formula; case; method; remark; log₁₀ of the ratio of uptake rates, H-terminated Si(110) to SiO2, at 150 °C; log₁₀ of the ratio of uptake rates, H-terminated Si(110) to SiO2, at 250 °C; log₁₀ of the ratio of uptake rates, H-terminated Si(110) to SiO2, at 350 °C
H:Si(110) with one H per top Si atom vs a-SiO2 (4.1 OH nm⁻²); initial uptake of (cyclopentadienyl)tris(dimethylamido)hafnium with no inhibitor, p_precursor = 10 Pa; transition-state theory on ωB97M-V//r2SCAN+rVV10 (no better than guessing on published processes); "r2SCAN+rVV10 missed its lab check on sticking probabilities; first steps on ideal surfaces, not a film's selectivity; one patch of a glass that a learned potential made; the slab has a lower form; this approach missed its lab check on selectivity; uptake on H-terminated Si(110) may be too high"; -9.4; -8.9; -8.5